SnMoTi2 (Cmcm, #63) by r2SCAN meta-GGA => mean Bader charge (Ti) 1.10 e, mean Bader charge (Mo) -0.98 e, mean Bader charge (Sn) -1.23 e
C24H16Cd2N18 (P-1) by r²SCAN+rVV10 => mean Bader charge (Cd) 1.34 e, mean Bader charge (C) 0.28 e, mean Bader charge (N) -0.60 e, mean Bader charge (H) 0.09 e
Cs2GeW3O12 (C2, #5) by r2SCAN meta-GGA => mean Bader charge (Cs) 0.92 e, mean Bader charge (Ge) 2.63 e, mean Bader charge (W) 3.14 e, mean Bader charge (O) -1.16 e
Ir6CoCr (P4/mmm, #123) by r2SCAN meta-GGA => mean Bader charge (Cr) 1.15 e, mean Bader charge (Co) 0.62 e, mean Bader charge (Ir) -0.30 e
Sb2AsSe2 (C2/m, #12) by r²SCAN+rVV10 => mean Bader charge (Sb) 0.81 e, mean Bader charge (As) -0.25 e, mean Bader charge (Se) -0.69 e
MgAg3Al (P21/c) by r2SCAN meta-GGA => mean Bader charge (Mg) 1.58 e, mean Bader charge (Ag) -0.74 e, mean Bader charge (Al) 0.64 e
antiperovskite AlCe3C by r2SCAN meta-GGA => mean Bader charge (Ce) 1.20 e, mean Bader charge (Al) -1.69 e, mean Bader charge (C) -1.90 e
apatite pentacalcium fluoride triphosphate by r2SCAN meta-GGA => mean Bader charge (Ca) 1.66 e, mean Bader charge (P) 3.87 e, mean Bader charge (O) -1.59 e, mean Bader charge (F) -0.85 e
Ca3SnBi4 (Pmn21) by r²SCAN+rVV10 => mean Bader charge (Ca) 1.36 e, mean Bader charge (Sn) -0.29 e, mean Bader charge (Bi) -0.95 e
Tl3KRb4Br8 (R-3m, #166) by r²SCAN+rVV10 => mean Bader charge (Rb) 0.83 e, mean Bader charge (K) 0.84 e, mean Bader charge (Tl) 0.67 e, mean Bader charge (Br) -0.77 e
ordered Cs0.5Rb1.5AgSb (Pm, #6) by r²SCAN+rVV10 => mean Bader charge (Cs) 0.68 e, mean Bader charge (Rb) 0.73 e, mean Bader charge (Ag) -0.34 e, mean Bader charge (Sb) -1.09 e
V3O4F2 (Pmn21, #31) by r²SCAN+U => mean Bader charge (V) 2.09 e, mean Bader charge (O) -1.18 e, mean Bader charge (F) -0.78 e
Pu2CdCs3S6 (C2/m, #12) by r²SCAN+rVV10 => mean Bader charge (Cs) 0.78 e, mean Bader charge (Cd) 1.02 e, mean Bader charge (Pu) 1.93 e, mean Bader charge (S) -1.21 e
Ni3Co5 (I-4m2, #119) by r2SCAN meta-GGA => mean Bader charge (Co) 0.10 e, mean Bader charge (Ni) -0.17 e
Al2Fr3As3 (P21/m, #11) by r²SCAN+rVV10 => mean Bader charge (Fr) 0.71 e, mean Bader charge (Al) 1.98 e, mean Bader charge (As) -2.03 e
IrCoCa2O6 (P-1, #2) by r²SCAN+U => mean Bader charge (Ca) 1.62 e, mean Bader charge (Co) 1.48 e, mean Bader charge (Ir) 2.24 e, mean Bader charge (O) -1.16 e
Y2ScAlC (P4/mmm) by r2SCAN meta-GGA => mean Bader charge (Y) 1.59 e, mean Bader charge (Sc) 1.51 e, mean Bader charge (Al) -2.29 e, mean Bader charge (C) -2.39 e
Pa2ZnAcN5 (I4/mcm, #140) by r2SCAN meta-GGA => mean Bader charge (Zn) 1.00 e, mean Bader charge (Ac) 2.09 e, mean Bader charge (Pa) 2.50 e, mean Bader charge (N) -1.62 e
LaGd3O4Br4 (Amm2) by r²SCAN+rVV10 => mean Bader charge (La) 2.09 e, mean Bader charge (Gd) 2.11 e, mean Bader charge (O) -1.35 e, mean Bader charge (Br) -0.75 e
Cr3MnPd12 (P4/mmm) by r2SCAN meta-GGA => mean Bader charge (Cr) 1.02 e, mean Bader charge (Mn) 0.99 e, mean Bader charge (Pd) -0.34 e
InCu2Ti2 (P4/mbm, #127) by r2SCAN meta-GGA => mean Bader charge (Ti) 1.29 e, mean Bader charge (Cu) -1.10 e, mean Bader charge (In) -0.39 e
cubic Pb2ScTaO6 (Fm-3m) by r2SCAN meta-GGA => mean Bader charge (Pb) 1.43 e, mean Bader charge (Sc) 2.12 e, mean Bader charge (Ta) 3.01 e, mean Bader charge (O) -1.33 e
Al2Ni3Nb (P4/mmm, #123) by r2SCAN meta-GGA => mean Bader charge (Nb) 0.86 e, mean Bader charge (Ni) -1.56 e, mean Bader charge (Al) 1.91 e
PuCdRbBr6 (P-31c, #163) by r²SCAN+U => mean Bader charge (Rb) 0.88 e, mean Bader charge (Cd) 1.11 e, mean Bader charge (Pu) 1.97 e, mean Bader charge (Br) -0.66 e